Ag2Br3 (11-20) surface (space group R-3c) by DFT-r2SCAN -> adsorption energy of CO by r2SCAN -0.26 eV
PtZr3C (011) surface (space group Cmcm) by r2SCAN+rVV10 -> surface energy 2.1 J/m2
Tl3Ho5 (space group P63/mcm) by DFT-r2SCAN -> volume 28 Å³/atom
Cd(C5H3O2N2)(N3) (space group P21/c) by DFT-r2SCAN -> energy of formation -0.1 eV/atom
BiSb7Te12 (space group C2/m) by r2SCAN+rVV10 -> density 6.50 g/cm³, energy above competing phases -3 meV/atom, cohesive energy 2.76 eV/atom
Sc3TlN2 (10-11) surface (space group P63/mmc) by r2SCAN+rVV10 -> surface energy 1.7 J/m2
high-pressure orthorhombic FeP4 by DFT-HSE06 -> calculated band gap 1.8 eV; vs lab value: FeP4 (monoclinic, P21/c): band gap = 0.32 eV (300 K, thermal gap, twice the resistivity activation energy, resistivity vs temperature)
In31ZrTe16S32 (space group Cm), (110) surface by r2SCAN+rVV10 -> surface energy 0.5 J/m2
AuLaTe2 (space group Pbcm) by DFT-r2SCAN -> volume 30 Å³/atom
NbSmO4 (010) surface (space group C2/c) by the study of adsorption in HSE06 (starting from r2SCAN's structures) -> adsorption energy of OH by HSE06 2.24 eV
MnHf2 (space group I4/mcm) by r2SCAN+rVV10 -> net moment 0.0 μB/atom
WZn3 (space group Pm-3m) by DFT-r2SCAN -> shear modulus 94 GPa, Young's modulus 237 GPa
L21 AlNbRu2 (331) surface by DFT-r2SCAN -> work function 4.4 eV
MnGa7B8F32 (space group P1) by DFT-r2SCAN -> energy of formation -2.6 eV/atom
W12Sc7NiO48 (space group P1) by DFT-HSE06 -> calculated band gap 2.2 eV
tetragonal GeS2 (110) surface (space group I-42d) by r2SCAN+rVV10 -> semilocal electron affinity 3.77 eV, semilocal ionisation energy 6.59 eV
SnCdAg2SeS3 (space group Pc) by r2SCAN+rVV10 -> bulk modulus 56 GPa
ZnAg2SiTe4 (102) surface (space group I-42m) by DFT-r2SCAN -> adsorption energy of whole H2O in r2SCAN -0.85 eV
pseudowollastonite-type SrSiO3 (10-1) surface by r2SCAN+rVV10 -> surface energy 0.9 J/m2
CrSbSe4 (space group P2/m) by r2SCAN+rVV10 -> energy of formation -0.5 eV/atom
HfTa7Nb8C16 (space group P-1), (10-3) surface by DFT-r2SCAN -> work function 3.6 eV
VZrN (space group P4/nmm) by DFT-r2SCAN -> calculated band gap 0.0 eV
Ag3CuIr4(SO4)8 (space group C2/m) by DFT-HSE06 -> net moment 0.0 μB/atom
Zn3HgTe4 (space group P-43m) by DFT-HSE06 -> calculated band gap 1.6 eV